{"compound": "WP2Se7", "space_group": "C2", "method": "r²SCAN+rVV10", "calculated band gap E_g [eV]": 1.22}
{"compound": "MgHfMn2", "space_group": "I4/mmm", "method": "r²SCAN", "E_form [eV/atom]": 0.11}
{"compound": "VAu", "space_group": "P4/nmm", "method": "r²SCAN", "total magnetic moment per atom [μB/atom]": 0.00}
{"compound": "CaCu6O8", "space_group": "Fm-3m", "system": "(110)-oriented surface", "method": "r²SCAN", "E_surf [J m⁻²]": 0.90}